DFT results

## Rb₂K₂ZnCdPbSn in Cm, No. 8, 2/2 SL
HSE06 results
average distance between K and its 15 nearest neighbours: 4.097 Å
average distance between Rb and its 15 nearest neighbours: 4.144 Å